r2SCAN meta-GGA run on Au4Ba2Si3Zn (P-4m2) finished: width of hyperbolic range = 0.00 eV, mean interband ε2 from 800 to 2500 nm = 26
r2SCAN meta-GGA run on F5KTh (C2/c) finished: volume = 16.5 Å³/atom
r2SCAN meta-GGA run on GaS4Y5 (I4/m) (remark: metallic, and in good metals electrons carry most of the heat) finished: electronic thermal conductivity by Wiedemann Franz at 300 K = 28 W/(m K), bulk over shear modulus = 1.53, longitudinal sound speed = 5.77 km/s, transverse sound speed = 3.41 km/s, mean sound speed = 3.77 km/s, Debye temperature = 400 K, minimum lattice thermal conductivity = 0.89 W/(m K)
r2SCAN meta-GGA run on Ba3BiPd8 (R3m) finished: mean Bader basin volume (Ba) = 23.0 Å³, mean Bader basin volume (Pd) = 20.1 Å³, mean Bader basin volume (Bi) = 25.6 Å³